Calculated properties

We ran r2SCAN+D3(BJ) on monoclinic C3H9ClPb (P2_1/m) (4 GPa) and found that its CBM effective mass is 0.72 m_0.
When SrSn5Te6 (C2/m) is calculated with DFT-PBEsol (remark: doubtful: the gap is so narrow that the bands may be inverted), the CBM effective mass is 0.10 m_0.
We ran DFT-PBEsol on Y3AsS3 (Cm) (on the lattice of In3AsS3) and found that its CBM effective mass is 1.75 m_0.
When triclinic C6H2B2Cl2Se4 (P-1) is calculated with r2SCAN+D3(BJ), the CBM effective mass is 1.21 m_0.
When monoclinic Ba2SiO4 (P2_1/m) ((100) in-plane biaxial strain of -3.6%) is calculated with DFT (LDA), the CBM effective mass is 0.45 m_0.
We ran GAM on CsTl2TaSe4 (I-42m) and found that its CBM effective mass is 2.25 m_0.
When monoclinic HfZrTi2O8 (Cm) is calculated with DFT-PBEsol, the CBM effective mass is 0.83 m_0.
When monoclinic MgPb3S4 (C2/m) ((001) in-plane biaxial strain of +2%) is calculated with rSCAN, the CBM effective mass is 0.28 m_0.
We ran TASK on Y2SnTe4 (Cm) (at 0.5 GPa) (remark: doubtful) and found that its CBM effective mass is 0.43 m_0.
When trigonal CsCaBiBr6 (P-31c) is calculated with WC (remark: doubtful), the CBM effective mass is 2.36 m_0.
We ran mBJ on monoclinic Pb4Sn2S3Se3 (Cm) (remark: doubtful) and found that its CBM effective mass is 0.21 m_0.
When trigonal Ca2ZnO3 (P-3m1) is calculated with DFT (r2SCAN), the CBM effective mass is 0.40 m_0.
When H4Hg2N2BrCl (Pmm2) (+2.4% biaxial strain in the (001) plane, other dimensions held) is calculated with LAK, the CBM effective mass is 0.48 m_0.
When monoclinic C8H12 (C2/c) is calculated with r2SCAN+D3(BJ) (remark: doubtful), the CBM effective mass is 1.63 m_0.
When orthorhombic PbSnS2 (Amm2) ((001) in-plane biaxial strain of +2%) is calculated with HISS (remark: doubtful: the k-points may have missed a band edge, or a crossing of bands), the CBM effective mass is 0.21 m_0.
We ran r2SCAN+rVV10 on monoclinic C2N2O6S2 (C2/c) (6 GPa) and found that its CBM effective mass is 2.66 m_0.
When CdSiN2 (I-42d) is calculated with DFT (r2SCAN), the CBM effective mass is 0.32 m_0.
We ran DFT (r2SCAN) on cubic FrKAlAgCl6 (F-43m) and found that its CBM effective mass is 0.34 m_0.
When tetragonal Pb4ZnSe2Te3 (I4mm) is calculated with DFT (r2SCAN) (remark: doubtful: the gap is so narrow that the bands may be inverted), the CBM effective mass is 0.18 m_0.
When triclinic C5H13N3O3 (P-1) is calculated with r2SCAN+D3(BJ) (remark: doubtful), the CBM effective mass is 6.71 m_0.
When orthorhombic Mg4SSe2Te (Aem2) is calculated with BLYP, the CBM effective mass is 0.21 m_0.
When cubic Be3HgS4 (P-43m) is calculated with hybrid DFT (HSE06), the CBM effective mass is 0.23 m_0.
When monoclinic C15H7Cl2N4O2 (P2_1/c) (0.5 GPa) is calculated with r2SCAN+D4, the CBM effective mass is 0.94 m_0.
When monoclinic In3GaSe3S (Cm) ((100) in-plane biaxial strain of +1%) is calculated with rev-vdW-DF2 (remark: doubtful: the gap is so narrow that the bands may be inverted), the CBM effective mass is 0.06 m_0.
We ran DFT (r2SCAN) on rocksaline MgMoN2 (-0.5% uniaxial deformation along [11-20]) and found that its CBM effective mass is 0.61 m_0.
We ran DFT (LDA) on trigonal AlBN2 (P3m1) and found that its CBM effective mass is 0.49 m_0.
We ran DFT-PBEsol on hexagonal LiIO3 and found that its CBM effective mass is 0.75 m_0.
When tetragonal Rb2I3BrF2 (I4mm) is calculated with DFT-PBEsol, the CBM effective mass is 0.34 m_0.
We ran DFT-PBEsol on hexagonal AsSeF (P6_3mc) and found that its CBM effective mass is 0.17 m_0.
When monoclinic CdHgZn2Te4 (Pm) is calculated with DFT-PBEsol, the CBM effective mass is 0.04 m_0.
We ran HLE17 on orthorhombic Cs2PdTe2 (Immm) and found that its CBM effective mass is 0.74 m_0.
We ran DFT-PBEsol on BeO (P42/mnm) (-3% uniaxial strain along [100]) and found that its CBM effective mass is 0.59 m_0.